Computed values

CaAg2Ga3 (space group P6/mmm) | DFT (r2SCAN) | formation energy per atom -0.28 eV per atom
CuTaPS5 (space group P-1) | r2SCAN+rVV10 | formation energy per atom -0.64 eV per atom
V2Ni5Ir2 (space group P-1) | DFT (r2SCAN) | formation energy per atom -0.21 eV per atom
ZrI2 (space group P-1) | r2SCAN+rVV10 | formation energy per atom -0.99 eV per atom [experiment: ZrI2 (phase not stated): formation enthalpy -259 kJ/mol (298 K)]